DFT results

With r²SCAN, we obtain for PtTa6Sb [Pm-3, no. 200] a 5d-projected electron count per Ta site in the occupied bands of 4.1, an occupied Ta 5d band centre relative to EF of -2.36 eV, a 5d-projected electron count per Pt site in the occupied bands of 8.7, an occupied Pt 5d band centre relative to EF of -4.34 eV, a 5s-projected electron count per Sb site in the occupied bands of 1.4 and an occupied Sb 5s band centre relative to EF of -11.24 eV.

With r²SCAN, we obtain for Li2OHCl [Pnma, no. 62] a C44 of 11.6 GPa, a C55 of 9.6 GPa and a C66 of 8.7 GPa.

Calculations on Y6Ge2AsSe3 [C2/m, no. 12] with r²SCAN+rVV10 yield a plasma frequency ωp of 3.19 eV, an RMS Fermi velocity of 7.37 ×10⁵ m/s, a product of electrical resistivity ρ and carrier mean free path λ of 36.8 ×10⁻¹⁶ Ω m², an ωp,min of 2.72 eV, a max. plasma freq. of 3.50 eV and an electrical resistivity times electron mean free path (ρ·λ) for transport along the best axis of 31.8 ×10⁻¹⁶ Ω m².

Calculations on Tl3Dy [Pm-3m, no. 221] with r²SCAN yield a volume-normalized absorption cross section of a small nanosphere in water (400–700 nm) of 16 μm²/μm³ and a volume-normalized absorption cross section of a small nanosphere in water (700–1350 nm) of 2.8 μm²/μm³.

With r²SCAN, we obtain for Mn2HfGe2 [I4/mmm, no. 139] a shear modulus G of 69.0 GPa, an elastic modulus of 175 GPa, a Poisson's ratio σ of 0.27, a crystallographic density Dx of 9.34 g/cm³, a hydrostatic bulk modulus of 127 GPa and an AU of 0.84.

With r²SCAN+rVV10, we obtain for Bi4Ga2In5 [P-1, no. 2] a C44 of 6.0 GPa, a C55 of 6.3 GPa, a C66 of 9.0 GPa, a C14 of 0.2 GPa, a C15 of -0.8 GPa and a C16 of 0.2 GPa.

With r²SCAN, we obtain for NiZn2Al [P63/mmc] a D(EF) of 0.23 per eV per atom.

With r²SCAN, we obtain for Ru5MnHf4 [P4/mmm, no. 123] a ⟨q_Bader⟩(Hf) of 1.58 e, a ⟨q_Bader⟩(Mn) of 0.66 e and a ⟨q_Bader⟩(Ru) of -1.39 e.

Calculations on Sn3Br5Cl [Cmmm] with r²SCAN+rVV10 yield a ⟨q_Bader⟩(Sn) of 1.24 e, a ⟨q_Bader⟩(Br) of -0.61 e and a ⟨q_Bader⟩(Cl) of -0.69 e.

With r²SCAN, we obtain for Zr5SrN7 [Cmcm, no. 63] (remark: metallic, and in good metals electrons carry most of the heat) a Pugh ratio (K/G) of 1.71, a longitudinal sound velocity of 7.49 km s⁻¹, a shear wave velocity of 4.29 km s⁻¹, a mean acoustic wave velocity of 4.77 km s⁻¹, a Debye temperature TD of 600 K and an amorphous limit of the lattice thermal conductivity of 1.6 W/mK.

With r²SCAN, we obtain for ZnMnRbH6 [P-6m2, no. 187] a VB1–VB2 splitting in the spin channel of the VBM of 1.70 eV.

With r²SCAN, we obtain for ScCo2Si4 [Pnma] a L* of 76, a CIELAB red-green coordinate a* of -1, a CIELAB b* of 0.00 and a C*ab of 1.

With r²SCAN, we obtain for Al4Ni15V [P4/mmm, no. 123] a vanadium 3d density of states at the Fermi energy per eV per vanadium atom of 0.32, a nickel 3d density of states at the Fermi energy per eV per nickel atom of 0.54 and an aluminum 3p density of states at the Fermi energy per eV per aluminum atom of 0.12.

Calculations on SnAl2Sr6 [Immm, no. 71] with r²SCAN yield a ρλ along the worst axis of 69.4 ×10⁻¹⁶ Ω m² and a current spin polarisation P of -8 %.

Calculations on Cs2Cu2F7 [C2/m] with r²SCAN yield an EFG Vzz (Cs) of -5.43 ×10²¹ V/m², a Cs-site field-gradient asymmetry parameter of 0.44, a Cs quadrupolar coupling constant CQ (absolute value) of 0.450 MHz, a highest pure quadrupole resonance frequency of cesium of 0.095 MHz, an EFG Vzz (Cu) of -18.6 ×10²¹ V/m² and a Cu-site field-gradient asymmetry parameter of 0.34.

With r²SCAN, we obtain for Au7Mg [Fm-3m, no. 225] (remark: metallic, and in good metals electrons carry most of the heat) a Pugh ratio (K/G) of 7.59, a longitudinal sound velocity of 3.14 km s⁻¹, a shear wave velocity of 1.05 km s⁻¹, a mean acoustic wave velocity of 1.19 km s⁻¹, a Debye temperature TD of 137 K and an amorphous limit of the lattice thermal conductivity of 0.43 W/mK.